compound, space group, system, method, remark, result
ordered In0.75Ga0.25N, "Pm, monoclinic", -2% isotropic strain within the (001) plane, GGA-PBE, -, unit-cell parameter a 5.549 Å; unit-cell parameter b 3.416 Å; c 6.168 Å; mass per unit volume 6.680 g/cm³; average nearest-neighbor distance 2.062 Å; minimum first-shell distance around Ga 1.952 Å
Fe3Ni3O8, "Imm2, orthorhombic", -0.8% [001] uniaxial strain, GGA-PBEsol, doubtful, unit-cell parameter a 5.622 Å; unit-cell parameter b 5.767 Å; c 8.083 Å; mass per unit volume 5.977 g/cm³; average nearest-neighbor distance 1.888 Å; minimum first-shell distance around O 1.855 Å